Formula & Symmetry & System & Theory & Remark & Defect formation energy [eV] \\
\hline
Sr-Ag compound SrAg$_{4}$ & I4/mmm, No. 139 & V$_\text{Ag}^{0}$ center (5-fold site), in the silver-rich limit, using a cell of 25 atoms & HSE06 hybrid DFT & doubtful: it includes the strain energy of another functional's geometry & 0.32 \\